Ag2HgS3SeSi [Pc], elements: metals / DFT (r2SCAN) / energy of the cheapest swap of two unlike atoms 0.14 eV
Cl10MgO6P4 [P-1] / r2SCAN+U, scaled to measurement / energy of Mn²⁺'s emission from r2SCAN+U 1.99 eV
As4Sc5Se [Immm] / r2SCAN+rVV10 / magnetic moment 0.0 μB/atom
Mn3OF5 [C2/m] / r2SCAN+U / formation energy -2.7 eV/atom
Ni3B [Pnma] / DFT (r2SCAN) / shear modulus 90 GPa / Young's modulus 240 GPa
LuRh3B [Pm-3m] / DFT (r2SCAN) (remark: the magnetic order is undecided) / magnetic moment 0.1 μB/atom
calcium phosphide (Ca3P2) [C2/m] / r2SCAN+rVV10 / shear modulus 24 GPa / Young's modulus 60 GPa
Ca-La-Cd compound Ca2LaCd3 [Cmmm], (010) surface plane / DFT (r2SCAN) (remark: on (010), N next to Ca, H to Ca and Cd) / barrier to splitting adsorbed NH3 in r2SCAN 1.08 eV / barrier to splitting gaseous NH3 in r2SCAN 0.32 eV / energy of NH3's fragments side by side in r2SCAN -1.00 eV / transition-state energy for splitting NH3 in r2SCAN 0.317 eV
MnAu3In20Se32 (manganese gold indium selenide) [Fmm2] / r2SCAN+rVV10 / shear modulus 15 GPa / Young's modulus 38 GPa
AsSSc [Pnma] / r2SCAN+rVV10 / volume 18 Å³/atom
Ba7ZnTa16O48 (barium zinc tantalum oxide) [Cm] / B3LYP / magnetic moment 0.0 μB/atom
face-centered cubic zinc / r2SCAN+rVV10 / magnetic moment 0.0 μB/atom
Mg16Co15InGe16 (magnesium cobalt indium germanide) [I-42m] / DFT (r2SCAN) (remark: the magnetic order is undecided) / largest atomic moment 1.08 μB / magnetisation 0.00 T / size of the spin polarisation at Fermi level 0.00 %
C15 Ni2Y, (110) surface plane, without spin polarization / DFT (r2SCAN) / surface energy 1.7 J/m2
Ag2C3Se3 [P-1], (111) surface plane / DFT (r2SCAN) / surface energy 0.1 J/m2
Ca16PtSi7O32 [P1] / hybrid DFT (HSE06) / computed band gap 2.3 eV